DFT results

1. PtNiSi2 (P4mm): PBEsol formation energy -0.57 eV per atom
2. NaICl2 (P6_3/mmc): r²SCAN mean electron effective mass 0.61 electron masses
3. HgTlAlSeTe3 (P1): r²SCAN mean electron effective mass 0.25 electron masses
4. Rb2La2SSe3 (P3m1): HSE06 volume 33.3 Å³ per atom
5. Pb2HgS3 (Cmcm): PBEsol bulk modulus 57 GPa
6. W2Ti2S7Se (P3m1): GFN1-xTB (tight binding) (remark: doubtful: it relaxed to a cell whose proportions differ from the given one's by over 8%) lowest optical phonon at the zone centre (negative if imaginary) 10.61 cm⁻¹
7. scheelite-type lutetium orthovanadate (I4_1/a), under biaxial strain of +1% in the (110) plane: r²SCAN+D3(BJ)-ATM mean electronic relative permittivity 4.810, long-wavelength refractive index (mean over directions) 2.193
8. SrCa2NP (P4/mmm): DD-r²SCANH calculated smallest direct gap 1.456 eV
9. Cu2HgSnTe2Se2 (Fmm2): r²SCAN mean distance from Se to its 4 nearest neighbours 2.561 Å
10. KAg2CuO2 (I4/mmm): SevenNet-l3i5 (machine-learned potential) volume 17.4 Å³ per atom
11. NaMg2Cd2P3 (R-3m): HSE06 lowest optical phonon at the zone centre (negative if imaginary) 53.59 cm⁻¹
12. LiAuH2 (R-3m), -3% uniaxial strain along [11-20], other dimensions held: HSE06 calculated smallest direct gap 1.039 eV, energy relative to the unstrained cell 1.800 meV/atom, uniaxial stress, positive in tension -1.872 GPa
13. Pb2CdSSe2 (P-3m1): LDA formation energy -0.53 eV per atom
14. Si4GeSn3 (R3m), under biaxial strain of +2% in the (0001) plane: PET-OMAD-S (machine-learned potential) energy relative to the unstrained cell 6.446 meV/atom, mean in-plane stress, positive in tension 2.010 GPa
15. LiI (P-3m1), -0.5% uniaxial strain along [1-100]: rev-vdW-DF2 calculated band gap 3.95 eV [measured: unstrained LiI (Fm-3m): band gap = 5.9 eV]
16. Cu2GaBTe4 (I-4), +0.5% uniaxial deformation along [100]: r²SCAN+D4 volume 24.2 Å³ per atom